| Formula | Symmetry | Theory | Splitting of the top two valence bands [eV] |
|---|---|---|---|
| triclinic C9H8BrNO2 | P-1 | r2SCAN+rVV10 | 0.27 |
| orthorhombic silver(I) selenide (Ag2Se) | Cmcm | DFT-r2SCAN | 0.26 |
| FrSr(BH4)3 | P21212 | DFT-r2SCAN | 0.00 |
| triclinic C19H13BrO3S | P-1 | r2SCAN+rVV10 | 0.00 |
| tetragonal TaAlCa2O6 | P4mm | DFT-r2SCAN | 0.00 |
| cubic NbPa3Tl4O12 | Im-3m | DFT-r2SCAN | 0.00 |
| K2As3 | Fmmm | r2SCAN+rVV10 | 0.74 |
| BaAgAuGeS4 | C2 | r2SCAN+rVV10 | 1.56 |
| monoclinic C13H9ClN2O2 | P21 | r2SCAN+rVV10 | 0.00 |
| monoclinic ZnAg2SrF6 | P21/c | DFT-r2SCAN | 0.00 |
| NaZnAs | P4/nmm | DFT-r2SCAN | 0.00 |
| Cs2KGaCl6 | Fm-3m | r2SCAN+rVV10 | 0.00 |
| trigonal NaRbCsP | P-3m1 | r2SCAN+rVV10 | 0.00 |
| monoclinic C2H12Br4HgN2O | P21/m | r2SCAN+rVV10 | 0.00 |
| cubic hafnia | - | DFT-r2SCAN | 1.43 |
| SrAt2 | P-3m1 | r2SCAN+rVV10 | 0.20 |
| monoclinic BaLi2GeSeS3 | Cm | DFT-r2SCAN | 0.34 |
| tetragonal Be2GeSiN4 | I-4 | DFT-r2SCAN | 0.00 |
| orthorhombic InAsS3 | Pnma | r2SCAN+rVV10 | 0.00 |
| monoclinic Mo2ZnO7 | P21 | DFT-r2SCAN | 0.00 |
| trigonal CaAs2O6 | P-31m | DFT-r2SCAN | 0.01 |
| RbH2PO4·H2O | P21/c | DFT-r2SCAN | 0.00 |
| monoclinic AuAsP2O8 | C2/m | DFT-r2SCAN | 0.09 |
| rhombohedral PaNaN2 | R-3m | DFT-r2SCAN | 0.17 |
| C9H9NO3 | P-1 | r2SCAN+rVV10 | 0.10 |
| triclinic Mo2RuTe4 | P1 | r2SCAN+rVV10 | 0.06 |
| CuRhSe2 | R-3m | DFT-r2SCAN | 0.00 |
| triclinic P4O7Se | P-1 | r2SCAN+rVV10 | 0.01 |
| triclinic ZnCl6 | P-1 | r2SCAN+rVV10 | 0.10 |
| monoclinic SnPd2BaS4 | C2 | DFT-r2SCAN | 0.40 |
| Cs2RbK2ReO6 | C2/m | DFT-r2SCAN | 0.01 |
| AcHS | P63/mmc | DFT-r2SCAN | 0.48 |